First-principles data

## CrS [P63/mmc]
PET-OMat-S (machine-learned potential) results
remark: not the ground state
C$_{44}$: 55.41 GPa
ν$_{VRH}$: 0.217
longitudinal wave velocity of the polycrystalline aggregate: 5.293 km/s
isotropic aggregate V$_S$: 3.182 km/s
Debye temperature (elastic): 426.1 K

## Cd$_4$GeTe$_5$ [R-3m, rhombohedral], same cell size and shape as Cd$_4$SnTe$_5$
DFT-HSE06 results
calculated band gap: 0.0 eV

## 2H-VTe$_2$, same cell size and shape as TaTe$_2$
r2SCAN-L results
net magnetization: 0.3 μB/atom

## Pd3Zn2In [P4/mmm], -1.2% uniaxial strain along [100]
DFT-r2SCAN results
density of states N(E) averaged over approximately E$_F$ ± 0.2 eV: 0.350 states/eV per atom
ΔE vs. the undeformed cell: 0.025 meV/atom
uniaxial stress (+ tensile, − compressive): -0.144 GPa

## In$_3$GaPAs$_3$ [Cm, monoclinic], under biaxial strain of +2% in the (001) plane
BEEF-vdW results
mean atomic volume: 28 A^3/atom

## Ba$_4$PdCuZn$_2$ [P-6m2, hexagonal]
rVV10 results
lattice parameter a: 4.559 Å
lattice constant c: 16.57 Å
calculated density: 4.733 g/cm^3
average nearest-neighbor distance: 3.019 Å

## Hf$_2$ZrNbO$_8$ [P-42m, tetragonal]
MACE-MPA-0 (machine-learned potential) results
mean atomic volume: 11 A^3/atom

## Nb$_4$P$_5$ [I4/m, tetragonal], under biaxial strain of +1% in the (001) plane
PET-OMat-S (machine-learned potential) results
ΔE vs. the undeformed cell: 2.715 meV/atom
mean in-plane normal stress in the tension-positive convention: 2.449 GPa

## AlCo$_3$Ag [R3m, rhombohedral]
BEEF-vdW results
ΔE$_f$: 0.1 eV per atom

## Mg$_2$Zr$_2$CoPdIn$_2$ [P-4m2, tetragonal]
DFT (LDA) results
remark: doubtful: it includes the strain energy of another functional's geometry
ΔE$_f$: -0.3 eV per atom

## Cr$_2$MoTe$_6$ [C2/m, monoclinic]
rVV10 results
remark: doubtful
mean atomic volume: 27 A^3/atom

## WNb3S7Te [Pm], at 1.5 GPa
DFT-HSE06 results
density of states N(E) averaged over approximately E$_F$ ± 0.4 eV: 0.378 states/eV per atom

## YLu2Sc3Pd6 [Immm], +1% uniaxial strain along [001]
DFT-HSE06 results
calculated band gap: 0.0 eV

## CCl3F3Si [C2/m]
DFT-r2SCAN results
remark: doubtful: it includes the strain energy of another functional's geometry
ΔE$_f$: -1.5 eV per atom

## V6RuCo [Pm-3]
SevenNet-l3i5 (machine-learned potential) results
ΔE$_f$: -0.2 eV per atom

## Ru2CuAl6 [C2/c], -0.5% uniaxial strain along [010]
DFT-PBEsol results
mean atomic volume: 16 A^3/atom

## TiCoNi$_2$ [P4/mmm, tetragonal]
DFT-PBEsol results
density of states N(E) averaged over approximately E$_F$ ± 0.2 eV: 0.773 states/eV per atom
average Fermi velocity: 2.077 10⁵ m/s
degree of spin polarisation around E$_F$: -55.78 %
Voigt–Reuss–Hill shear modulus: 113.7 GPa
Hill-averaged Young's modulus: 290.6 GPa
C$_{11}$: 314.5 GPa

## AuCu3-type PuAl$_3$, (001) in-plane biaxial strain of +4.5%, no out-of-plane cell relaxation
DFT-PBEsol results
remark: doubtful
ΔE vs. the undeformed cell: 44.18 meV/atom

## PdNi [Cmcm, orthorhombic], FM ordering
DFT-PBEsol results
density of states N(E) averaged over approximately E$_F$ ± 0.4 eV: 1.586 states/eV per atom
degree of spin polarisation around E$_F$: -60.80 %
maximum local spin moment: 0.799 μB

## Ta$_2$RhPt [Cmmm, orthorhombic]
DFT-PBEsol results
B$_0$: 265 GPa

## PtAg$_3$ [Pm-3m, cubic], at 12 GPa
DFT-r2SCAN results
lattice parameter a: 3.960 Å
calculated density: 13.87 g/cm^3
average nearest-neighbor distance: 2.800 Å
distance from platinum to the closest atom in its first coordination shell: 2.800 Å
first-shell Pt bond distance (max.): 2.800 Å
volume change: -6.891 %

## AsIn$_2$AlO$_6$ [R3, rhombohedral]
DFT-r2SCAN results
calculated density: 5.954 g/cm^3
average nearest-neighbor distance: 1.898 Å
lattice parameter a: 5.234 Å
lattice constant c: 15.08 Å
⟨d⟩ from the As site to its 6 NNs: 2.307 Å

## Ge$_3$C$_4$ [C2/m, monoclinic]
DFT-PBEsol results
calculated direct gap E$_g$,dir: 0.776 eV

## Ti$_3$WRu$_3$Co [P4mm, tetragonal]
TM results
calculated band gap: 0.0 eV

## C$_{17}$H$_{22}$B$_{10}$ [P-1, triclinic], at 1 GPa
r2SCAN+D3(BJ)-ATM results
remark: doubtful: the cell isn't fully relaxed
conduction-band effective mass: 4.13 m_e

## Ga$_2$Al$_5$Bi$_7$ [R3m, rhombohedral]
DFT-PBEsol results
ΔE$_f$: 0.1 eV per atom

## Ag$_3$CuIn$_4$Te$_8$ [P-4, tetragonal]
PET-OMat-S+D3(BJ) (machine-learned potential) results
mean atomic volume: 33 A^3/atom

## Mo$_2$Co$_2$Al [Immm, orthorhombic]
DFT-HSE06 results
remark: without LO-TO splitting
highest-frequency Γ mode without LO–TO splitting: 425 cm⁻¹

## RuNi$_5$Cu$_2$ [P-6m2, hexagonal]
GAM results
net magnetization: 0.5 μB/atom

## Si$_2$C$_3$ [R3m, rhombohedral], at 2 GPa
GFN1-xTB (tight binding) results
remark: doubtful: it relaxed to a cell whose proportions differ from the given one's by over 8%
density of states N(E) averaged over approximately E$_F$ ± 0.2 eV: 0.114 states/eV per atom

## Zr$_2$TiPtS$_8$ [P2/m, monoclinic], ε_[010] = +2.4%, uniaxial
SevenNet-l3i5+D3(BJ) (machine-learned potential) results
mean atomic volume: 20 A^3/atom

## RuPt$_2$AgCu$_4$ [R-3m, rhombohedral], under biaxial strain of +1.5% in the (11-20) plane
DFT-PBEsol results
net magnetization: 0.3 μB/atom